Computed values

## VMnAl2 in P4/mmm, +1.5% biaxial strain in the (001) plane
r2SCAN meta-GGA results
DOS near EF (about ±0.2 eV): 0.585 states/eV per atom
Fermi velocity averaged over the Fermi surface: 3.530 10⁵ m/s
DOS spin polarization near EF: -25.32 %
maximum site-projected spin moment: 3.212 Bohr magnetons

## fluorite-type PtSn2 in Fm-3m, +1.5% biaxial strain in the (111) plane, other dimensions held
MS1 results
DOS near EF (about ±0.2 eV): 0.329 states/eV per atom
Fermi velocity averaged over the Fermi surface: 9.003 10⁵ m/s
total energy per atom referenced to zero strain: 7.162 meV/atom
direction-averaged in-plane stress σip (positive for tension): 3.552 GPa

## Hf2Ir2Co2InGa in P-4m2, ε_biax = -1% in the (001) plane
DFT (PBEsol) results
DOS near EF (about ±0.2 eV): 0.605 states/eV per atom
total energy per atom referenced to zero strain: 3.398 meV/atom
direction-averaged in-plane stress σip (positive for tension): -3.471 GPa

## YB2C2 in P4/mbm
r2SCAN meta-GGA results
DOS near EF (about ±0.2 eV): 0.180 states/eV per atom

## intermetallic NbRu4Al3 in Cmmm, ε_biax = -1.6% in the (100) plane
r2SCAN meta-GGA results
DOS near EF (about ±0.2 eV): 0.400 states/eV per atom
total energy per atom referenced to zero strain: 10.31 meV/atom
direction-averaged in-plane stress σip (positive for tension): -7.574 GPa

## intermetallic Ta8In in I4/mmm
DFT-LDA results
DOS near EF (about ±0.2 eV): 0.935 states/eV per atom

## intermetallic Mg2LaAu2Ga2 in R-3m
r2SCAN meta-GGA results
DOS near EF (about ±0.2 eV): 0.656 states/eV per atom

## titanium gallium carbide (Ti3GaC) in Pm-3m
OFR2 results
DOS near EF (about ±0.2 eV): 0.601 states/eV per atom

## Co2ZrSi2 in I4/mmm, +3% biaxial strain in the (100) plane, other dimensions held
HSE06 hybrid DFT results
DOS near EF (about ±0.2 eV): 0.298 states/eV per atom

## Ta4Ga3Al in Pmm2, +0.5% uniaxial strain along [001]
DFT-LDA results
DOS near EF (about ±0.2 eV): 0.243 states/eV per atom

## hafnium palladium phosphide (Hf2PdP) in Cmcm
optB88-vdW results
DOS near EF (about ±0.2 eV): 0.622 states/eV per atom

## Re2MoTe6 in C2/m, at 4 GPa
HLE17 results
DOS near EF (about ±0.2 eV): 0.596 states/eV per atom